{"formula": "GaN with an a-Si0.7Ba0.3O1.7 overlayer", "xc": "r²SCAN", "remark": "a learned potential made the glass", "gate dielectric density [g/cm^3]": 3.328, "electronic contribution to the insulator's dielectric constant": 2.449}